Computed values

Ga$_5$PN$_3$As (Cm) by PBE+D3(BJ) (remark: doubtful: it includes the strain energy of another functional's geometry) => energy of mixing from Ga5P4As and Ga5N4As in the Cm structure 73.76 meV/atom